First-principles data

r2SCAN run on YCoAs₂ [P4/nmm] finished: mean Bader charge (Y) = 1.74 e, mean Bader charge (Co) = -0.06 e, mean Bader charge (As) = -0.84 e
r2SCAN run on VCoAs [P6̄2m] finished: field gradient Vzz (V) = -2.62 ×10²¹ V/m², field gradient's asymmetry (V) = 0.63, quadrupole coupling size (V) = 3.29 MHz, highest NQR line (V) = 0.675 MHz, field gradient Vzz (Co) = -2.52 ×10²¹ V/m², field gradient's asymmetry (Co) = 0.25
r2SCAN run on ErMoC2 [Pnma] finished: energy of formation = -0.41 eV/atom
HSE06 run on CuGaRhO4 [P4122] finished: calculated least direct gap = 1.66 eV
r2SCAN+SOC run on SbNS₂Cl₆ [Immm] finished: valence spin splitting = 0.00 meV, valence spin splitting coefficient α = 0.00 eV Å, conduction spin splitting = 0.00 meV, conduction spin splitting coefficient α = 0.00 eV Å
r2SCAN+rVV10 run on C₇H₇AgO₃S [P2₁/c] finished: electrons per atom (filled shells, O 2p) = 4.9, band centre from the valence band top (filled shells, O 2p) = -4.01 eV, electrons per atom (filled shells, S 3p) = 1.4, band centre from the valence band top (filled shells, S 3p) = -7.20 eV
r2SCAN run on La₃Ni₂Pd₂Si₄ [Immm] finished: elastic constant (C11) = 174 GPa, elastic constant (C12) = 62.9 GPa, elastic constant (C13) = 90.6 GPa, elastic constant (C22) = 159 GPa, elastic constant (C23) = 80.9 GPa, elastic constant (C33) = 183 GPa
r2SCAN run on YPdAl₂ [Cmcm] finished: states at the Fermi level = 0.41 per eV per atom